DFT results

crystal  symmetry  system  method  remark  result
ZnAl4As4S  R3m  ε_biax = -3.6% in the (0001) plane  MACE-MPA-0+D3(BJ) (machine-learned potential)  -  volume per atom 21.1 Å³ per atom
TeSeO4  P-1  -  r2SCAN+D3(BJ)  doubtful: it includes the strain energy of another functional's geometry  formation energy -0.91 eV atom⁻¹
Al4SiO4  Cmc21  -  PBEsol  -  calculated minimum direct band gap 2.686 eV
PdNiSn2  P4mm  ε_biax = +1.5% in the (001) plane  PBEsol  -  volume per atom 17.9 Å³ per atom